DFT results

Formula, Space group, Theory, Result
Mg6ZnSn, "P4/mmm, no. 123", r2SCAN, wavelength of the reflectance dip 610 nm; R at the reflectance dip 76 %
(H3O)4(SO4)2·9H2O, "Cm, no. 8", r2SCAN+rVV10, splitting of the top two valence bands 0.00 eV
V6WFe5, Immm, r2SCAN, V 3d partial density of states at the Fermi level per eV per V atom 0.90; W 5d partial density of states at the Fermi level per eV per W atom 0.24; Fe 3d partial density of states at the Fermi level per eV per Fe atom 0.41
YbSnI4, "P2/m, no. 10", r2SCAN + SOC, VB spin splitting 0.00 meV; k-linear spin-splitting coefficient of the valence band 0.00 eV Å; conduction-band spin splitting 0.00 meV; coefficient α of the linear-in-k spin splitting in the conduction band 0.00 eV Å
BaYMg6, P-6m2, r2SCAN, 450 nm reflectance 56 %; 550 nm reflectance 66 %; 633 nm reflectance 73 %; 650 nm reflectance 72 %
La2Ir2Al3, C2/m, r2SCAN, NN Ir–Al separation 2.57 Å; NN La–Ir separation 3.05 Å
SrLaON, "Pmma, no. 51", HSE06, calculated min. direct gap 2.09 eV; calculated band gap in the presence of spin-orbit coupling 2.08 eV
Sc4Pd7Ge6, "Im-3m, no. 229", r2SCAN, Ge 4p orbital occupancy per atom 3.0; normalized first moment of the occupied Ge 4p projected density of states about EF -3.63 eV
K2AuCl4, "P4/mmm, no. 123", r2SCAN+rVV10, TN 85 K; T_MFA 140 K; Curie–Weiss temperature -140 K; magnon bandwidth W 73 meV; fastest spin-wave speed 55 km s⁻¹; lowest magnon velocity 9.6 km s⁻¹
SrMg2RuGa, "P4/mmm, no. 123", r2SCAN, average Bader charge of Sr 1.34 e; average Bader charge of Mg 1.23 e; average Bader charge of Ru -3.41 e; average Bader charge of Ga -0.39 e
Fe8Ni2Ge, C2/m, r2SCAN, calculated Eg 0.00 eV
SnTe3, Cmcm, r2SCAN+rVV10, DOS(EF) 0.59 per eV per atom